Compound, Symmetry, Case, Functional, Remark, Overall reaction energy per atom removed [eV]
periodic bulk crystal of NiCl₂, R-3m, etch reaction NiCl2(s) + pyridine(g) → NiCl2(py)(g) (py = pyridine), rev-vdW-DF2//r2SCAN+rVV10, only r2SCAN+rVV10 has a lab check's verdict, 0.84
amorphous-state ZrF₄, -, "reaction Zr* + 4 F* + 2 Al(CH3)3(g) → Zr vacancy + ZrF2(CH3)2(g) + 2 AlF(CH3)2(g) at a top Zr atom (originally bonded to 6 F), A = 1.39 nm² per surface cell", HSE06-D3(BJ)//r2SCAN+rVV10, r2SCAN+rVV10 missed its lab check on which materials etch; one site of one small amorphous model, 3.28
amorphous-state AlF₃, -, "reaction Al* + 3 F* + Sn(acac)2(g) → Al vacancy + AlF2(acac)(g) + SnF(acac)(g) at a top Al atom (originally bonded to 5 F), A = 1.39 nm² per surface cell", ωB97M-V//r2SCAN+rVV10, r2SCAN+rVV10 missed its lab check on which materials etch; one site of one small amorphous model, 2.84
HfF4(100) with one added HfF4 unit, -, "reaction Hf* + 4 F* + 4 CH4(g) → Hf(CH3)4(g) + 4 HF(g) at the added Hf atom (originally bonded to 6 F), 1.52 nm² cell", r2SCAN+rVV10, this method missed its lab check on which materials etch, 11.97
"fluorinated wurtzite ZnO(10-10), with 11.9 F per nm²", -, "reaction Zn* + 2 F* + 2 Hhfac(g) → Zn vacancy + Zn(hfac)2(g) + 2 HF(g) at a top Zn atom (originally bonded to 4 F and 1 O), 1.34 nm² cell", r2SCAN+rVV10, "this method missed its lab check on which materials etch; a structure isn't fully relaxed; the surface is metastable, as it has a lower form", 1.43
(101̄4) facet of MgCl₂, -, "reaction Mg* + 2 Cl* + 2 HI(g) → Mg vacancy + MgI2(g) + 2 HCl(g) at a top Mg atom (originally bonded to 5 Cl), A = 1.56 nm² per surface cell", rev-vdW-DF2//r2SCAN+rVV10, r2SCAN+rVV10 missed its lab check on which materials etch, 2.98
bulk InF3, R-3c, etch reaction InF3(s) + 2 PMe3(g) → InF3(PMe3)2(g), ωB97M-V//r2SCAN+rVV10, only r2SCAN+rVV10 has a lab check's verdict, 0.86
periodic bulk crystal of CoCl₂, R-3m, etch reaction CoCl2(s) + 2 NH3(g) → CoCl2(NH3)2(g), rev-vdW-DF2//r2SCAN+rVV10, only r2SCAN+rVV10 has a lab check's verdict; another spin state is close in energy, -0.15
amorphous-state HfF₄, -, "reaction Hf* + 4 F* + Al(CH3)3(g) → Hf vacancy + HfF3(CH3)(g) + AlF(CH3)2(g) at a top Hf atom (originally bonded to 6 F), A = 1.39 nm² per surface cell", ωB97M-V//r2SCAN+rVV10, r2SCAN+rVV10 missed its lab check on which materials etch; one site of one small amorphous model, 3.14
"fluorinated alpha-Al₂O₃(0001), 15.3 F/nm²", -, "reaction Al* + 3 F* + 2 HCOOH(g) → Al vacancy + AlF(HCOO)2(g) + 2 HF(g) at a top Al atom (originally bonded to 3 O and 3 F), A = 1.37 nm² per surface cell", ωB97M-V//r2SCAN+rVV10, r2SCAN+rVV10 missed its lab check on which materials etch, 4.45
a-HfO₂ with 6.7 F/nm², -, "reaction Hf* + 4 F* + CO(g) → Hf vacancy + HfF4(CO)(g) at a top Hf atom (originally bonded to 5 F and 1 O), A = 1.19 nm² per surface cell", ωB97M-V//r2SCAN+rVV10, "not checked against measurements; one patch of a glass that a learned potential made; the surface is metastable, as it has a lower form", 4.17
periodic bulk crystal of LaF₃, P-3c1, etch reaction LaF3(s) + 3 CH3COOH(g) → La(CH3COO)3(g) + 3 HF(g), rev-vdW-DF2//r2SCAN+rVV10, only r2SCAN+rVV10 has a lab check's verdict, 3.80